CsLi3MgTe3 in Cmme; r²SCAN+rVV10; shear modulus: 15 GPa; Young's modulus: 36 GPa
CaMgTe2 in Fd-3m; r²SCAN+rVV10; shear modulus: 28 GPa; Young's modulus: 71 GPa
CsCl-type RbBr in Pm-3m; r²SCAN+rVV10; shear modulus: 12 GPa; Young's modulus: 30 GPa [measured: RbBr (NaCl structure, Fm-3m): Young's modulus 16.71 GPa (polycrystal, 298 K, Voigt-Reuss-Hill average of single-crystal constants, from single-crystal elastic constants); RbBr (rock salt, Fm-3m): shear modulus 6.46 GPa (single crystal, 295 K, Hill average of single-crystal constants, ultrasonic pulse)]
ScTiPd2 in Fm-3m; r²SCAN; shear modulus: 28 GPa; Young's modulus: 77 GPa